Computed values

## NaYS<sub>2</sub> (sodium yttrium sulfide) (space group #166)
r2SCAN results
mean electronic relative permittivity: 4.739
long-wavelength refractive index (mean over directions): 2.177
birefringence (extraordinary less ordinary index): -0.256